We ran r2SCAN ΔSCF on r2SCAN+rVV10 geometries on an As atom (in AsH2; bonded to 2 H, and to 2 Al of the surface) of reacted AsH3 (split into AsH2 (on Al) and H (on N)) on bare, unpassivated (10-10) AlN (areal coverage of 1.08 per square nanometer) (remark: its lab check passed, but had no case like this; its calibration, in a metal, may not carry over; other products may be lower) and found that its EB(As 3d5/2) (adsorbate-free surface E_vac = 0, calibrated to one experimental line) is 46.57 eV.